revPBE run on Ta2VNb3C6 (C2/m, #12) (remark: doubtful: it includes the strain energy of another functional's geometry) finished: ΔE_mix vs. C2/m TaNbC2 and C2/m VNbC2 = 5.338 meV per atom
DFT-r2SCAN run on ordered Ta0.5Nb1.5VC3 (C2/m, #12) (remark: doubtful: it includes the strain energy of another functional's geometry) finished: ΔE_mix vs. C2/m TaNbC2 and C2/m VNbC2 = 6.289 meV per atom